- TaPd (space group P4/nmm): r2SCAN meta-GGA width of the hyperbolic range of photon energy 0.00 eV, chroma C* 3, lightness L* 79, redness a* -3, yellowness b* -1, least plasma energy over polarisations 3.73 eV
- tetragonal Al4O3Sc10 (space group I4/mmm, no. 139): r2SCAN meta-GGA shear modulus 40 GPa, Young's modulus 106 GPa
- monoclinic BiO4Y (space group P2/c, no. 13): r2SCANh theoretical band gap 2.21 eV
- monoclinic Cs2S7Sb4 (space group C2/c, no. 15): r2SCAN's bands fitted to HSE06's (with spin-orbit coupling) band gap of the bands used, in HSE06 with spin-orbit coupling 2.24 eV
- orthorhombic Al2O5V (space group Cmcm, no. 63): r2SCAN+U lowest optical vibration at Γ 136 cm⁻¹
- trigonal C3Ta2Zr (space group P-3m1, no. 164), (10-13) surface plane: DFT (PBEsol) surface energy 2.42 J/m²
- orthorhombic Br4Li2Mg (space group Cmmm, no. 65), (010) surface plane: r2SCAN+rVV10 surface energy 0.27 J/m²
- La2Ir3Ge5 (space group Ibam): r2SCAN meta-GGA density 10.66 g/cm³, energy above competing phases -12 meV/atom, cohesive energy 5.69 eV/atom, states at Fermi level 0.36 per eV per atom
- spinel Mg2O4Si, (110) surface plane: r2SCAN meta-GGA surface energy 1.94 J/m²
- YPtIn (space group P-62m): r2SCAN meta-GGA shear modulus 37 GPa, Young's modulus 99 GPa
- cubic OS3Zn4 (space group P-43m, no. 215), temperature: 300, carriers: holes, doping: 19: r2SCAN meta-GGA theoretical band gap of the bands used 1.54 eV
- monoclinic C2La2Se (space group C2/c, no. 15), (201) surface plane: r2SCAN meta-GGA surface energy 0.80 J/m²